Calculated properties

According to transition-state theory on PBE0-D3(BJ) on r2SCAN+rVV10 geometries, one Ne atom in H12Si108 model of a-Si:H with 10% H (remark: not checked against measurements; a learned potential made the glass; uncertain by an order of magnitude or more; a real film may be far more permeable; in some cells the top is approximate, as no saddle converged) has a log10 of the permeation coefficient in mol/(m·s·Pa) (low-pressure limit, 25 °C, median of 5 cells) of -51.2, a log10 of the permeation coefficient in mol/(m·s·Pa) (low-pressure limit, 200 °C, median of 5 cells) of -37.6 and a log10 of the permeation coefficient in mol/(m·s·Pa) (low-pressure limit, 400 °C, median of 5 cells) of -30.6.
According to hybrid DFT (HSE06), a carbon-on-nitrogen substitution (C_N) in wurtzite InN (P6_3mc, No. 186) has a shortest C–In separation, defect charge 0 of 2.18 Å, a displacement of C from the lattice site in charge state 0 of 0.04 Å, a shortest C–In separation, defect charge -1 of 2.14 Å and a displacement of C from the lattice site in charge state -1 of 0.01 Å.
According to ωB97M-V/C-PCM//B3LYP-D4, the aqueous cleavage of the Ge-Si bond of Ge(OSiH3)2(SiH3)-SiH3 (a cluster model of SiGe under its native oxide) by water (extra explicit H2O: 3, medium: pure water, mechanism: direct with no adduct) (remark: this method missed its lab check; in ωB97M-V/SMD it lies below a neighboring minimum, so is no barrier from that side) has a ΔG(TS2, 2 H transfers) vs. separated reactants at 25 °C of 163.7 kJ/mol.
According to LAK on r2SCAN geometries, an O atom (neighbours Zn at 2.02 Å (which has 4 O), Zn at 2.03 Å (4 O), In at 2.08 Å (4 O), In at 2.29 Å (6 O); 5.34 Å from the defect) at an O vacancy (charge +1; the missing O was bonded to 2 In and 2 Zn; nearest metals Zn at 2.1 Å, Zn at 2.2 Å, In at 2.3 Å, In at 2.6 Å and Zn at 3.3 Å) in amorphous In-Zn-O with In:Zn = 1:2 (remark: a learned potential made the glass; it may ionize in a larger cell; this form is never the stable one in HSE06) has an atomic s spin population ρs in the PAW sphere of 0.004 electrons and a p spin population ρp inside the atom's PAW sphere of 0.053 electrons.
According to optB88-vdW//rev-vdW-DF2, the splitting of surface-bound MoO2Cl into surface-bound MoO2 and one chlorine adatom on the molybdenum/silicon-terminated (110) face of tetragonal MoSi2 (remark: the same calculation in rev-vdW-DF2 missed its lab check; the barrier may be too low, as DFT didn't follow the whole path; the saddle is mainly another motion than the bond's breaking) has an ETS − EIS, with the adsorbed reactant as initial state of 0.76 eV.
At the r2SCAN on r2SCAN+rVV10 geometries level, one Ar atom in Si44N62H26 model of a-SiN:H with 20% hydrogen content (at the diffusion-path bottleneck for a single cell, surrounding ring of 6 Si and 6 N, nearest atom of the undisturbed glass 1.03 Å from the centre, closest gas–glass pair Ar–H at 2.16 Å) (remark: not checked against measurements; the glass is a bond-switching model) shows an overall permeation barrier along the optimal minimum-energy path (MEP) through the glass, referenced to the isolated gas species of 4.32 eV and a migration energy Em (deepest site to the peak of the lowest-barrier path across the glass) of 4.42 eV.
At the HSE06 (partly with r2SCAN force constants) + T-matrix level, an indium-on-magnesium substitution (In_Mg) in rocksalt MgO (defect charge of +1) (remark: not checked against measurements; the defect's scattering is probably a little low; a weak resonance can come from the cell's size) shows a frequency of resonant phonon scattering of 4.6 THz.
According to DFT (r2SCAN), SrTiO3 (Pm-3m, No. 221) (cubic perovskite, (001)[100] shear, remaining stress components relaxed) (remark: in r2SCAN the structure is unstable, or nearly so, even before it's strained) has a Cauchy shear stress τ under 21% shear deformation of 25.9 GPa, a Cauchy shear stress τ under 24.5% shear deformation of 29.3 GPa, a Cauchy shear stress τ under 28% shear deformation of 31.5 GPa, a Cauchy shear stress τ under 31.5% shear deformation of 32.1 GPa and a Cauchy shear stress τ under 35% shear deformation of 31.2 GPa.
According to harmonic transition-state theory on optB88-vdW//rev-vdW-DF2, the reaction Ru(EtCp)(dmpd)* → Ru(CH3C(CH)CHC(CH2)CH3)(EtCp)* + H* on Ru(0001) precovered with 0.6 (EtCp) per nm² (1.59 nm² cell, dmpd: 2,4-dimethylpentadienyl) (remark: the same calculation in rev-vdW-DF2 missed its lab check on clean surfaces' barriers; any barrier to entering the layer is left out; may be too fast, as any rise to the separated fragments isn't counted) has a base-10 logarithm of the reaction probability per incident gas molecule at 300 °C, if not blocked by the layer of 0.0.
At the B2GP-PLYP-D3(BJ)//ωB97X-D3(BJ) level, gaseous Mo(allyl)⁻ (quintet, anion of: (allyl)molybdenum) (remark: a ground state's spin is unsure) shows an Eel(septet) − Eel(quintet) of 0.40 eV.
According to HSE06-D3(BJ)//r2SCAN+rVV10, tetrakis(dimethylamido)hafnium adsorbed on a full inhibitor layer of bis(dimethylamino)dimethylsilane (bound by SiMe2(NMe2)2 + H* → SiC4H12N* + C2H7N; 1.4 per nm²) on Cu2O(100) model of the Cu native oxide, with 5.6 bridging OH sites per nm² (lateral cell area: 1.43 nm²) (remark: not checked against measurements) has a molecular adsorption energy (negative if bound) of -1.01 eV.
According to DFT (r2SCAN), fluorine at an interstitial site (F_i) in TiAl (P4/mmm, No. 123) (F at its preferred site, with 1 Al and 4 Ti in its coordination shell) (remark: run without spin, though r2SCAN would give the crystal moments) has a F vibrational energy ħω (lowest of three modes, frozen host lattice) of 39 meV, a F vibrational energy ħω (middle of three modes, frozen host lattice) of 39 meV and a highest F vibrational frequency ħω in the rigid-lattice approximation of 55 meV.
According to RPBE//rev-vdW-DF2, the IrCl(CO)2* fragmentation step giving IrCl(CO)* + CO* on an IrAl(110) slab with an Al/Ir mixed termination (remark: this method puts whole depositions too far uphill) has a reaction energy relative to isolated adsorbed species, without coadsorbate interactions of -0.74 eV.
At the transition-state theory on rev-vdW-DF2//r2SCAN+rVV10 level, bis(tert-butylimido)bis(dimethylamido)molybdenum adsorbed on a full inhibitor layer of trimethoxy(propyl)silane (bound by Si(nPr)(OMe)3 → SiC5H13O2* + CH2O* + ½ H2; 2.0 per nm²), less one molecule per cell, on bare Mo(110) slab (in-plane cell area 1.54 nm², pressure of the gas 10 Pa) (remark: not checked against measurements; it binds more strongly between the inhibitors; rates may be too high at low temperature; with estimated vibrations) shows a log₁₀ of the equilibrium fractional surface coverage of the undissociated molecule at 250 °C, reactions excluded of -6.6.
At the LAK on r2SCAN geometries level, an O atom (bonded to 1 In, 1 Ga and 1 Zn; 2.78 Å from the defect) at an O vacancy holding two H (charge 0; as two H on metals; the missing O was bonded to 3 In; nearest metals In at 2.0 Å, In at 2.2 Å, In at 2.5 Å, Zn at 2.6 Å and In at 3.6 Å) in amorphous oxide with a metal composition of In:Ga:Zn = 3:1:1 (remark: such values missed their lab check; a learned potential made the glass) shows a C_Q(¹⁷O) of 4.33 MHz.
At the r2SCAN+rVV10 level, ScCp3 adsorbed on hydroxylated α-Al2O3(0001), with 15.3 bridging OH per nm² (coverage 0.73 per nm², intact) shows a surface preparation energy (distortion to the adsorption geometry) of 0.03 eV, an adsorbate strain energy (distortion/interaction analysis) of 0.04 eV, an adsorbate-surface interaction energy relative to the deformed fragments of -0.93 eV and a nonlocal dispersion contribution to the adsorption energy of -0.57 eV.